Calculated properties

Task: estimate the r2SCAN with HSE06 band edges result for N on Se's site in wurtzite ZnSe (P63mc).
Answer: acceptor ionization energy (0/-) 0.11 eV and charge-state transition level (0/-) under the CBM 2.35 eV
In experiments on ZnSe (F-43m), the defect level above the valence band is 92 meV (for N, acceptor, approximate value). In experiments on ZnSe (phase not stated), the defect level above the valence band is 110 meV (for N, 10 K, acceptor, approximate, low temperature, electronic Raman).

Task: estimate the r2SCAN meta-GGA result for Ga(i) diffusion in monoclinic zirconium dioxide (P21/c, No. 14) (charge state +1).
Answer: migration barrier Em in the [1 0 1] direction 2.65 eV and migration barrier ΔEm in all three dimensions (upper limit) 2.73 eV